Calculated properties

DFT-HSE06 gives NbSi (space group Pnma) (remark: doubtful: it includes the strain energy of another functional's geometry) an energy relative to the Cmcm phase of 16.65 meV atom⁻¹.